Compound; Case; Theory; Remark; Long-range diffusion barrier relative to the most stable site, q = +1 [eV]
H at an interstitial site in a-InGaZnO₄; structure 8, 168 atoms per cell; HSE06 hybrid DFT; "a learned potential made the glass; the activation energy is too high, to judge by measurements; corrected for the glass's own relaxation"; 1.43